Ca2ScNbO6 [P21/c] was studied in r2SCAN, where its second-order elastic constant C46 equals 2.0 GPa.
Sc3GeTe2 [C2/c] was studied in r2SCAN, where its second-order elastic constant C44 equals 57.9 GPa, its second-order elastic constant C55 equals 55.9 GPa, its second-order elastic constant C66 equals 43.8 GPa, its second-order elastic constant C15 equals -10.1 GPa, its second-order elastic constant C25 equals 15.9 GPa and its second-order elastic constant C35 equals 1.3 GPa.
C8H9NO2S [P-1] was studied in r2SCAN+rVV10, where its second-order elastic constant C45 equals -1.4 GPa, its second-order elastic constant C46 equals 2.5 GPa and its second-order elastic constant C56 equals 0.2 GPa.
Within r2SCAN, Ag2SbAsSe4 [Imma] is found to have a second-order elastic constant C44 of 20.0 GPa, a second-order elastic constant C55 of 19.7 GPa and a second-order elastic constant C66 of 31.3 GPa.
Within r2SCAN, Sr2Pd2Zn3 [C2/m] is found to have a second-order elastic constant C44 of 44.0 GPa, a second-order elastic constant C55 of 25.3 GPa, a second-order elastic constant C66 of 22.5 GPa, a second-order elastic constant C15 of -4.5 GPa, a second-order elastic constant C25 of 6.9 GPa and a second-order elastic constant C35 of 9.1 GPa.
Within r2SCAN+rVV10, W3MoTe6Se2 [P-6m2] is found to have a second-order elastic constant C11 of 152 GPa, a second-order elastic constant C12 of 30.7 GPa, a second-order elastic constant C13 of 11.3 GPa, a second-order elastic constant C33 of 45.5 GPa and a second-order elastic constant C44 of 17.9 GPa.
BaMgNiF6 [P-31c] was studied in r2SCAN+U, where its second-order elastic constant C11 equals 108 GPa, its second-order elastic constant C12 equals 56.5 GPa, its second-order elastic constant C13 equals 52.0 GPa, its second-order elastic constant C33 equals 89.9 GPa, its second-order elastic constant C44 equals 34.1 GPa and its second-order elastic constant C15 equals 14.3 GPa.
Within r2SCAN+rVV10, GdPSeS3 [P21/m] is found to have a second-order elastic constant C11 of 75.5 GPa, a second-order elastic constant C12 of 23.9 GPa, a second-order elastic constant C13 of 17.6 GPa, a second-order elastic constant C22 of 72.7 GPa, a second-order elastic constant C23 of 10.5 GPa and a second-order elastic constant C33 of 26.0 GPa.